First-principles data

Q: What does r2SCAN meta-GGA give for an added chlorine atom in amorphous Al$_{60}$Ti$_{40}$ (in one cell, at the most stable site, with nearby atoms Ti 2.31, Ti 2.36, Ti 2.40, Ti 2.43, Al 2.57 Å away, without zero-point energy) (remark: not checked against measurements; the glass itself settled at a site, which makes this unsure; a most stable site has a host atom moved to another place, and a lower one may have been missed; a learned potential made the glass)?
A: The energy of solution per solute atom at the most favorable site with respect to gas-phase Cl$_2$ is -0.87 eV.

Q: What does PBEsol on rescaled r2SCAN geometries give for an extra Ar atom in amorphous Ta4N5 (mean over cells, without zero-point energy) (remark: not checked against measurements; a most stable site has a host atom moved to another place, and a lower one may have been missed; a cell of the glass isn't fully settled; a learned potential made the glass)?
A: The solution energy at the most stable site per atom, from Ar gas is 2.51 eV.

Q: What does RPBE on rescaled r2SCAN geometries give for an added fluorine atom in amorphous Ir$_{45}$Ta$_{55}$ (ensemble average over cells, no zero-point contribution) (remark: not checked against measurements; a site's energy may be too low, if the glass itself settled; a most stable site has a host atom moved to another place, and a lower one may have been missed; the search's rougher settings may have chosen the wrong site or path; a learned potential made the glass)?
A: The energy of solution per solute atom at the most favorable site with respect to gas-phase F$_2$ is -2.21 eV.

Q: What does PBEsol on rescaled r2SCAN geometries give for an extra O atom in amorphous Ti35Al15N50 (in one cell, at the most stable site, with nearby atoms Al 1.76, Ti 1.93, Al 2.00 Å away, without zero-point energy) (remark: not checked against measurements; a most stable site has a host atom moved to another place, and a lower one may have been missed; a learned potential made the glass)?
A: The incorporation energy per atom at the most stable site (triplet O$_2$ gas reference) is -5.15 eV.